Calculated properties

With LAK on r2SCAN geometries, we obtain for a Zn atom (neighbours O at 1.92, 1.96, 2.08, 2.08 and 2.19 Å; nearest metal Zn at 2.61 Å; 3.9 Å from the defect) at interstitial H (charge 0; as H on metal; nearest metals In at 1.9 Å, Ga at 2.0 Å, Zn at 2.4 Å, In at 3.5 Å and Zn at 3.6 Å) in non-crystalline In–Ga–Zn oxide with [In]:[Ga]:[Zn] = 3:1:1 (remark: a learned potential made the glass; the structure isn't a minimum in HSE06; the isotropic part lacks core polarization; this form is never the stable one in HSE06) an isotropic ⁶⁷Zn hyperfine coupling of -21.5 MHz, a principal ⁶⁷Zn hyperfine value (smallest in size) of -15.8 MHz, a principal ⁶⁷Zn hyperfine value (middle in size) of -21.4 MHz and a principal ⁶⁷Zn hyperfine value (largest in size) of -27.3 MHz.
With LAK on r2SCAN geometries, we obtain for a Zn atom (neighbours O at 1.92, 1.96 and 1.99 Å; H at 2.11 Å; nearest metal In at 2.79 Å; 2.11 Å from the defect) at an O vacancy holding one H (charge 0; as H on metal; the missing O was bonded to 1 In and 3 Zn; nearest metals In at 1.6 Å, Zn at 2.2 Å, Zn at 2.3 Å, Zn at 3.0 Å and In at 3.2 Å) in amorphous form of InGaZnO4 (remark: not checked against measurements; a learned potential made the glass; it may ionize in a larger cell; the isotropic part lacks core polarization; this form is never the stable one in HSE06) an isotropic ⁶⁷Zn hyperfine coupling of 135 MHz, a principal ⁶⁷Zn hyperfine value (smallest in size) of 125 MHz, a principal ⁶⁷Zn hyperfine value (middle in size) of 129 MHz and a principal ⁶⁷Zn hyperfine value (largest in size) of 149 MHz.